Calculations on the band of the O-H stretch of OH bonded to Si (one mode per cell) at the reacting site after the step O-SiMe3* + AlCl3 → O-AlCl2* + SiMe3Cl (earlier: SiMe3(NMe2) binds at O-H and loses NMe2 as HNMe2) on α-cristobalite SiO₂(101) surface with 4.9 single silanol groups per nm² (1.6 nm² cell) with r2SCAN+rVV10 (remark: not checked against measurements; the product may have lower forms) yield an IR band intensity per simulation cell (electric field along the surface normal) of 9.2 km/mol.
Calculations on the band of the bend of NH bonded to C and Hf (mixed with the symmetric Hf-O stretch of OH bonded to two Hf; skeletal bend at OH bonded to two Hf; the lower in wavenumber of 2 such; one mode per cell) at the reacting site after the step OH* + aniline → NHPh* + H2O on hydroxylated monoclinic HfO₂(1̄11) with terminal and bridging OH densities of 2.3 and 2.3 nm⁻² respectively (1.3 nm² cell) with rev-vdW-DF2 (remark: not checked against measurements; the product may have lower forms; less sure, as it couples to atoms that were held) yield an IR band intensity per simulation cell (electric field along the surface normal) of 31 km/mol.
With GGA-PBEsol, we obtain for the band of the symmetric Si-H stretch of SiH2 bonded to two Si (one mode per cell) at the reacting site after the step Si2H6(g) → Si2H5* + H* (at two neighbouring top atoms (bare Si and bare Si)) on otherwise hydrogen-terminated Si(111) surface (1.2 nm² cell) (remark: not checked against measurements; the product may have lower forms) an IR band intensity per simulation cell (electric field along the surface normal) of 1.8 km/mol.
Calculations on the band of the Si-N stretch of NH2 bonded to Si (mixed with the motion of the slab's own bonds; the lower in wavenumber of 2 such; one mode per cell) at the reacting site after the step N-H* + Hf(NEtMe)4 → N-Hf(NEtMe)3* + HNEtMe on β-Si3N4(0001) with 6.0 NH2 and 6.0 NH per nm² (1.5 nm² cell) with rev-vdW-DF2 (remark: not checked against measurements; the product may have lower forms; less sure, as it couples to atoms that were held) yield an IR band intensity per simulation cell (electric field along the surface normal) of 18 km/mol.
With GGA-PBEsol, we obtain for the band of the in-plane vibration of H bonded to three Rh (mixed with the up-and-down vibration of H bonded to three Rh; the higher in wavenumber of 2 such; one mode per cell) at the reacting site after the step SiH2Cl* → SiH2* + Cl* (earlier: SiH2Cl2 dissociates at its bond to Cl) on clean Rh(111) surface (1.0 nm² cell) (remark: not checked against measurements; the product may have lower forms) an IR band intensity per simulation cell (electric field along the surface normal) of 0.4 km/mol.
With GGA-PBEsol, we obtain for the band of the Al-O stretch of OH bonded to Al (mixed with the motion of the slab's own bonds; the higher in wavenumber of 2 such; one mode per cell) at the reacting site before the step O-H* + HfCl4 → O-HfCl3* + HCl on amorphous Al2O3 with 7.2 OH per nm² (1.1 nm² cell) (remark: not checked against measurements; one small patch, and a learned potential made the glass; other bonds also changed, which the equation doesn't show) an IR band intensity per simulation cell (electric field along the surface normal) of 44 km/mol.
With rev-vdW-DF2, we obtain for the band of the skeletal bend at N bonded to two C and Ta (mixed with the Ta-N stretch of N bonded to two C and Ta; rock of CH3 bonded to N; one mode per cell) at the reacting site after the step Ta(NMe2)5 → Ta(NMe2)4* + NMe2* on clean Ru(0001) surface (1.0 nm² cell) (remark: not checked against measurements; the product may have lower forms) an IR band intensity per simulation cell (electric field along the surface normal) of 6.7 km/mol.
With rev-vdW-DF2, we obtain for the band of the bend of IrH bonded to 9 Ir (the lower in wavenumber of 2 such; one mode per cell) at the reacting site before the step Br* + H* → HBr (earlier: HBr dissociates at a bond to H) on clean Ir(111) surface (1.0 nm² cell) (remark: not checked against measurements) an IR band intensity per simulation cell (electric field along the surface normal) of 0.0 km/mol.
With r2SCAN+rVV10, we obtain for the band of the O-H stretch of OH bonded to Al (one mode per cell) at the reacting site after the step O-AlMe(OiPr)* + H2O → O-Al(OH)(OiPr)* + CH4 (earlier: AlMe2(OiPr) monomer binds at O-H and loses Me as CH4) on amorphous InGaZnO₄ with 6.9 OH/nm² (1.2 nm² cell) (remark: not checked against measurements; one small patch, and a learned potential made the glass; the product may have lower forms) an IR band intensity per simulation cell (electric field along the surface normal) of 18 km/mol.
With GGA-PBEsol, we obtain for the band of the O-H stretch of OH bonded to three Mg (2 modes per cell) at the reacting site after the step O-H* + Hf(NMe2)4 → O-Hf(NMe2)3* + HNMe2 on hydroxylated MgO(111) with 13.1 bridging OH groups per nm² (0.9 nm² cell) (remark: not checked against measurements; the product may have lower forms) an IR band intensity per simulation cell (electric field along the surface normal) of 8.4 km/mol.
Calculations on the band of the umbrella of CH3 bonded to O (one mode per cell) at the reacting site before the step OMe* + H* → MeOH (earlier: MeOH dissociates at a bond to H) on clean Mo(110) surface (1.1 nm² cell) with GGA-PBEsol (remark: not checked against measurements) yield an IR band intensity per simulation cell (electric field along the surface normal) of 5.5 km/mol.